DFT results

the reaction (CH3)2NNH2* → CH3N(CH2)NH2* + H* on Ru(0001) precovered with 9.8 O per nm², 1.02 nm² cell; r2SCAN+rVV10//rev-vdW-DF2 (remark: the same calculation in rev-vdW-DF2 missed its lab check on clean surfaces' barriers); forward activation barrier from the adsorbed reactant 1.23 eV; transition-state energy relative to that on the clean surface, both referenced to the gas phase 0.39 eV
saddle point for acidic hydrolysis of the Si-Ge bond in SiH(GeH3)2-GeH3, a cluster model of SiGe, by H3O⁺ in water, 3 further explicit waters, etchant at 1 mol/L, direct path with no adduct; at this point: Si-O forms, Si-Ge breaks and 2 H transfers; B3LYP-D4/C-PCM; interatomic distance r(Si-Ge) for the bond to the departing group 3.253 Å; modulus of the imaginary frequency ωi 516 1/cm; silicon–oxygen separation along the forming bond 1.784 Å; angle θ between the incipient bond and the bond to the leaving group (LG) 172 deg
reaction cyclo[C(C)CHCHCHCH]* → CHCHC(C)CHCH* on Si-terminated HfSi(210) (axes b < c < a); RPBE//rev-vdW-DF2; forward activation barrier from the adsorbed reactant 1.65 eV
O vacancy in the near-interface region of amorphous Al2O3 on (001)-oriented bixbyite In2O3, 0.1 Å into the bixbyite In2O3 from interface 2, at a site bonded to 1 Al + 2 In, Fermi level at the VBM of bixbyite In2O3, against O2 molecules; HISS (remark: one site in one model; not checked against measurements); formation energy of the +2 charge state -2.27 eV; formation energy of the +1 charge state 1.38 eV; formation energy of the 0 charge state 4.31 eV
alpha-quartz silica, Al–S defect pair (Al_Si–S_O), q = +1, point group C1; HSE06 at r2SCAN's lattice (remark: the structure may be metastable in r2SCAN); mean separation of the defect's aluminum atom from 2 neighbouring oxygen atoms 1.682 Å
TiSi (titanium monosilicide) (space group Pnma), substitutional Ru on the Si site, Δμi ≤ 0 and vacancy E_f ≥ 0 as the only bounds on the rich limits, no limits from other compounds; RPBE on r2SCAN geometries (remark: not checked against measurements); solution energy of Ru under Ti-rich conditions, relative to bulk Ru -0.03 eV; solution energy of Ru under Si-rich conditions, relative to bulk Ru 1.45 eV
O-vacancy defect near the interface between Si2N2O and Si(001), within a-Si2N2O, 0.3 Å beyond interface 1, first shell of 2 Si; r²SCAN (remark: one site in one model; one charge is only metastable; includes a wider rearrangement of the stack; not converged with the cell's size; the same calculation in HSE06 missed its lab check); ε(+2/0) − E_VBM, Si -0.04 eV
Cu (copper) (space group Fm-3m), freestanding 1.14-nm-thick (110)-oriented thin film, 9 atomic layers thick, top surface covered by an ordered nitrogen overlayer at 5.5 atoms nm⁻², T = 300 K, current ∥ [1-10]; r²SCAN (remark: not checked against measurements; the adsorbed layer is unstable against desorbing as molecules); width-normalized ballistic conductance 9.34 G₀/nm; area-normalized ballistic conductance 0.636 ×10¹⁵ S/m²; per-area ballistic conductance ratio (G/A)/(G/A)_bulk 0.541; electrical conductivity normalized to the bulk value for the same constant relaxation time 0.264; ballistic conductance normalised by that of the bare film for the same transport direction 0.543
a-InGaZnO4 at a low density of 5.53 g/cm³, O atom (bonded to 1 In, 2 Ga and 1 Zn; 2.90 Å from the defect) at two interstitial H from a split H2 (charge 0; as one H on metal and a hydroxyl; the metals nearest to either H are Zn at 1.6 Å, Ga at 2.4 Å, Zn at 2.5 Å, Ga at 2.6 Å and Zn at 2.7 Å); HSE06 on r2SCAN geometries (remark: such values missed their lab check; a learned potential made the glass); C_Q(¹⁷O) -2.67 MHz
O-covered Mo(110) (0.50 ML, threefold sites, 2×1), C atom (in C12H10Co2O6; bonded to O, C and 2 Co) of reacted dicobalt hexacarbonyl tert-butylacetylene (rearranged), coverage 0.55 × 10¹⁴ cm⁻²; RPBE ΔSCF on r2SCAN+rVV10 geometries (remark: its lab check passed, but had no case like this; other products may be lower); binding energy of the C 1s photoemission line (zero at the Fermi level, calibrated using one measured line) 285.29 eV
Re6 adsorbed on single-layer 1T-HfS2, lowest-energy isomer identified, without surface reaction; GGA-PBEsol (remark: the same calculation in r2SCAN+rVV10 missed its lab check; a much lower form may have been missed; a larger cell may hold a lower, longer shape; rests on an intact structure that is metastable against reacting with the surface; the flat form isn't level); E_detach (one atom to an isolated adatom) 2.22 eV
amorphous GeSe, reaction Ge-Ge + H2O → Ge-OH + H-Ge of one molecule with one Ge-Ge bond, at one 2.65 Å bond picked for a low transition state, with the attacked Ge bonded to 2 Se and 2 Ge, and the leaving Ge to 2 Se and 2 Ge at angles of 99°, 108° and 140° to the bond; r2SCAN+rVV10 (remark: this method missed its lab check on reaction energies; a learned potential made the glass); overall reaction energy from the free gas molecule and guest-free glass to the product (negative if downhill) 0.62 eV
the reaction SiHCl3* → SiHCl2* + Cl* on Co/Si-terminated CoSi(100) precovered with 2.6 acac per nm², 1.56 nm² cell, acac: acetylacetonate; r2SCAN+rVV10//rev-vdW-DF2 (remark: the same calculation in rev-vdW-DF2 missed its lab check on clean surfaces' barriers; a lower path may have been missed; DFT didn't follow the whole path; the slab's lower magnetic state isn't used); forward activation barrier from the adsorbed reactant 1.26 eV; activation energy of the reverse reaction from the separately adsorbed products 2.04 eV; apparent activation barrier, referenced to the gas-phase reactant 0.71 eV
hydroxylated wurtzite ZnO(0001) (5.6 bridging OH/nm²), surface Zn atom (bonded to 3 O, and to Cl of the adsorbate; 1.4 Å below the adsorbate-free surface's top heavy atom) beside reacted Cl2 (split into Cl (on Zn) and Cl (on O and Zn)), coverage 0.92 × 10¹⁴ cm⁻²; PBEsol ΔSCF on r2SCAN+rVV10 geometries (remark: its lab check passed, but had no case like this; the slab has an unscreened polarization field; the slab's own field lowers the top's lines by roughly 0.2 eV against the substrate's; its calibration, in a metal, may not carry over; other products may be lower); EB(Zn 2p3/2) (adsorbate-free surface E_vac = 0, calibrated to one experimental line) 1024.44 eV
bixbyite indium oxide (space group Ia-3), F–Zn defect pair (F_O–Zn_In), defect charge +1, S = 1/2, In position (6 × O, d_avg = 2.19 Å), ~C1 point symmetry; r2SCAN on HSE06 geometries; net unpaired spin on all fluorine atoms combined 0.00 electrons; net unpaired spin on all indium atoms combined -0.02 electrons; net unpaired spin on all oxygen atoms combined 0.98 electrons; net unpaired spin on all zinc atoms combined 0.05 electrons
InP (110) surface, bare before adsorption, with 4.1 × 10¹⁴ Br atoms/cm² adsorbed, cell area 1.47 nm²; r2SCAN+rVV10 (remark: a rebuilt layer, which a real surface needn't reach); mean QTAIM (Bader) atomic charge in the starting surface, surface In subsequently bonded to 1 added Br 0.90 e; Q_Bader (mean, after modification) of surface In bonded to 1 added Br 1.09 e; pre-modification average In–P back-bond distance (bonds that remain unbroken) at surface In sites that bind 1 added Br 2.538 Å; mean In–P back-bond length after modification, intact back bonds of surface In bonded to 1 added Br 2.585 Å
bare Pt(111) surface, etch step CF4(g) → CF3 (on 1 Pt) + F (on 1 Pt) (CF4 breaking its C-F bond), cell area 1.07 nm²; RPBE//r2SCAN+rVV10 (remark: not checked against measurements; its electronic state is in doubt); activation barrier relative to the adsorbed state 2.63 eV; transition-state energy relative to the separated reactants 2.82 eV; reverse activation energy 1.72 eV; overall activation energy, taken as the largest climb from any state to a later one 2.82 eV
FE Hf0.5Zr0.5O2(111) (Pca2_1) between (111)-oriented rhodium plates with no voltage across them, 6 cation planes thick, ordered alloy, fcc Rh strained to fit the film, abrupt single-domain model, polarization counted from cubic fluorite, polarized from bottom to top, with one O vacancy just above cation plane 4 from the bottom (by its place in the cubic fluorite), on a site that is threefold in the bulk, one per 45 Å², neutral cell, planes counted from the interface that the polarization points away from; r2SCAN+rVV10 (remark: not checked against measurements; the defect may be spread over several sites); band shift ΔE in cation layer 1 (defective minus pristine, Fermi levels aligned) -0.35 eV; band shift ΔE in cation layer 2 (defective minus pristine, Fermi levels aligned) -0.33 eV; band shift ΔE in cation layer 3 (defective minus pristine, Fermi levels aligned) -0.56 eV; band shift ΔE in cation layer 4 (defective minus pristine, Fermi levels aligned) -0.56 eV; band shift ΔE in cation layer 5 (defective minus pristine, Fermi levels aligned) -0.44 eV; band shift ΔE in cation layer 6 (defective minus pristine, Fermi levels aligned) -0.12 eV
the gas-phase dissociative ionization e⁻ + Ga(NH2)(NHtBu)2 → Ga(NH2)(NHtBu)⁺ + NHtBu + 2 e⁻; PBE0-D3(BJ)//ωB97X-D3(BJ) (remark: not checked against measurements); thermodynamic threshold energy at 0 K 9.53 eV
cubic yttrium oxide, Ca–Ge defect pair (Ca_Y–Ge_Y), charge +1, spin 1/2, on the Y site with 6 O at a mean 2.28 Å and the Y site with 6 O at a mean 2.28 Å, about C1 symmetry, nucleus: Ca with 6 O at 2.32 to 2.60 Å, part of the defect, 2.38 Å from the atom with the most spin; r2SCAN on HSE06 geometries (remark: the isotropic part lacks core polarization); ⁴³Ca Fermi contact coupling 3.01 MHz; anisotropic ⁴³Ca hyperfine constant b (A∥ = a + 2b) -0.08 MHz
amorphous In-Ga oxide (In:Ga = 2:1), O atom (bonded to 3 In and 1 Ga; 2.94 Å from the defect) at an O vacancy with one H 2.6 Å away (charge -1; as H on metal; the missing O was bonded to 3 In and 1 Ga; the metals nearest to the vacant site are In at 1.7 Å, Ga at 2.2 Å, In at 2.2 Å, Ga at 2.5 Å and Ga at 3.5 Å); r²SCAN (remark: not checked against measurements; a learned potential made the glass; metals trap two of the electrons, and in HSE06 such forms are almost never as stable as charge +1; without the cell's charged background, about 0.2 eV higher per unit of positive charge; with the core hole its sign may differ); initial-state O 1s core-level binding energy shift relative to the O average in the defect-free film 0.15 eV; O 1s BE shift (initial state only, same atom, defective minus pristine) -0.18 eV
bare α-Al2O3(0001), band of the C-H stretch of CH3 bonded to N (the higher in wavenumber of 2 such; 2 modes per cell) at the reacting site after the step SiMe2(NMe2)2 → SiMe2(NMe2)* + NMe2*, 1.4 nm² cell; GGA-PBEsol (remark: not checked against measurements; other bonds also changed, which the equation doesn't show; the product may have lower forms); surface-normal component of the infrared intensity per cell 6.0 km/mol
amorphous indium gallium zinc oxide with an atomic ratio of In:Ga:Zn = 4:1:1, O atom (bonded to 2 In, 1 Ga and 1 Zn; 2.99 Å from the defect) at an O vacancy holding one H (charge -1; as H on metal; the missing O was bonded to 1 In and 2 Ga; nearest metals Ga at 1.6 Å, In at 1.7 Å, Ga at 2.1 Å, In at 3.5 Å and In at 3.6 Å); r²SCAN (remark: such values missed their lab check; a learned potential made the glass; it may ionize in a larger cell; metals trap two of the electrons, and in HSE06 such forms are almost never as stable as charge +1); C_Q(¹⁷O) 2.62 MHz; asymmetry parameter η of the electric field gradient tensor 0.84
P21/c Hf0.5Zr0.5O2 co-doped with 6.25% La and 6.25% Gd on the cation sublattice, charge-compensated by vacancies on 3.12% of O sites, zero pressure, one Hf14Zr14La2Gd2O62 SQS; r2SCAN+rVV10; monoclinic angle β 98.1 deg; volume per cation site 35.54 Å3
SiH3Cl* dissociation to SiH2Cl* + H* over Br-precovered (8.8 nm⁻²), Si-terminated C54-TiSi2(111), A = 1.36 nm²; r2SCAN+rVV10//rev-vdW-DF2 (remark: the same calculation in rev-vdW-DF2 missed its lab check on clean surfaces' barriers; the surface itself rearranges; the layer rearranges into a lower form than its reference; the layer has a lower arrangement that the search missed; the barrier may be too high, as the path starts above the reactants' lowest state; counts from the reactant's rearranged layer; the top may be too high, as its layer is in a higher form than the reactant's; the search may have missed a lower arrangement of the layer; may include a further rebuilding of the surface; the layer is metastable); forward activation barrier from the adsorbed reactant 2.15 eV
zinc-blende ZnSe, substitutional P on the Se site, total spin moment of 0 μB in the +1 charge state and 1 μB in the 0 charge state; r²SCAN (remark: one charge would lose its carrier to a band; such values missed their lab check); E_rel (q = 0, from the q = +1 geometry) 2.68 eV
amorphous Ga-Zn oxide (Ga:Zn = 1:1), O atom (bonded to 2 Ga; 3.88 Å from the defect) at interstitial H (charge +1; as a hydroxyl; nearest metals Ga at 2.4 Å, Ga at 2.5 Å, Zn at 2.8 Å, Zn at 2.8 Å and Ga at 3.0 Å); r²SCAN (remark: not checked against measurements; a learned potential made the glass; without the cell's charged background, about 0.2 eV higher per unit of positive charge; with the core hole its sign may differ); initial-state O 1s core-level binding energy shift relative to the O average in the defect-free film -0.39 eV; O 1s BE shift (initial state only, same atom, defective minus pristine) 0.13 eV
V single atom on free-standing 1H-phase MoS2 monolayer with one Re dopant occupying one Mo site; HSE06+rVV10 on r2SCAN+rVV10 geometries (remark: the same calculation in r2SCAN+rVV10 missed its lab check; a lower state that displaces an atom of the sheet isn't counted); E_sheet + E_free atom − E_sheet+atom at the most stable site 2.54 eV; ΔE at the most stable site, relative to an adatom on the defect-free sheet -0.53 eV
the reaction Al(N(CH3)2)2(Cp)* → Al(N(CH3)2)2* + (Cp)* on Al-terminated D023-ZrAl3(110); optB88-vdW//rev-vdW-DF2 (remark: the same calculation in rev-vdW-DF2 missed its lab check); forward activation barrier from the adsorbed reactant 0.53 eV; apparent activation barrier, referenced to the gas-phase reactant -2.54 eV
otherwise H-saturated Ge(001)(2×1), reaction CH3* + H* → CH4(g) (recombinative desorption) at neighbouring atoms of two dimers in one row (Ge-CH3 and Ge-H), surface supercell of 2.56 nm²; HSE06-D3(BJ)//r2SCAN+rVV10 with a ωB97M-V cluster correction (remark: r2SCAN+rVV10 missed its lab check on barriers); ΔE‡ 2.94 eV; reverse activation energy from the adsorbed products 1.70 eV
unsupported (101) nanosheet comprising 6 cationic layers of t-ZrO2 (P42/nmc), 3.6 × 3.6 × 5.2 Å cell setting, bare surfaces, 1 Zr replaced by Mg in the 2nd cation layer and 1 O removed from the slab per 45 Å² cell; r2SCAN on r2SCAN+rVV10 geometries (remark: the same calculation in r2SCAN+rVV10 missed its lab check; the doped film is only metastable with the dopants in the middle; includes a rearrangement of a face with the dopants in the middle); dopant segregation energy referenced to the mid-film site, negative when segregation is favored -1.013 eV per Mg
bilayer of GaSe-type Ga2SSe (Se-Ga-Ga-S from the bottom) on PtSe2 in AbC BaaB stacking, anion positions in capital letters, lowest plane first, strained to remove the lattice mismatch; r2SCAN+rVV10 (remark: not checked against measurements); energy relative to AbC AccA stacking -3.49 meV per unit cell; interlayer spacing d (between the facing atomic planes) 3.204 Å; electrostatic potential of the top vacuum region relative to the bottom one -111.9 mV; wavenumber of the rigid-layer shear mode 14.5 1/cm; layer-breathing mode (LBM) frequency for rigid layers 25.5 1/cm; sheet density of electrons donated by the lower layer to the upper layer -2.76 ×10¹² cm⁻²